First-principles data

non-crystalline In–Ga–Zn oxide with [In]:[Ga]:[Zn] = 1:4:1, O atom (bonded to 2 Ga and 1 Zn; 2.83 Å from the defect) at an O vacancy holding two H (charge +2; as one H on metal and a hydroxyl; the missing O was bonded to 3 Ga; nearest metals Ga at 1.8 Å, Ga at 2.4 Å, Ga at 2.8 Å, Ga at 2.9 Å and Ga at 3.1 Å) | r²SCAN (remark: not checked against measurements; a learned potential made the glass; without the cell's charged background, about 0.2 eV higher per unit of positive charge; with the core hole its sign may differ) | initial-state contribution to the O 1s binding energy shift from the average over O atoms in the defect-free film 0.15 eV | initial-state O 1s core-level binding energy shift relative to the same atom in the defect-free structure 0.04 eV
non-crystalline In–Ga–Zn oxide with [In]:[Ga]:[Zn] = 2:1:2, O atom (bonded to 1 Ga and 3 Zn; 3.85 Å from the defect) at an O vacancy holding one H (charge -1; as H on metal; the missing O was bonded to 1 In, 1 Ga and 1 Zn; nearest metals Ga at 1.8 Å, Zn at 2.0 Å, In at 2.5 Å, Zn at 3.0 Å and Zn at 3.3 Å) | LAK on r²SCAN geometries (remark: such values missed their lab check; a learned potential made the glass; it may ionize in a larger cell; metals trap two of the electrons, and in HSE06 such forms are almost never as stable as charge +1; includes a lasting rearrangement of the glass) | nuclear quadrupole coupling constant C_Q of ¹⁷O 2.65 MHz
the gas-phase dissociation LaCp2 → LaCp + Cp | ωB97M-V//ωB97X-D3(BJ) (remark: not checked against measurements; a ground state's spin is unsure; spin-contaminated) | bond dissociation energy (BDE) at 0 K 4.25 eV
gaseous CrOBr, name: bromooxochromium | ωB97M-V//ωB97X-D3(BJ) (remark: a ground state's spin is unsure; spin-contaminated) | change in cation energy upon geometry optimization from the neutral structure -0.25 eV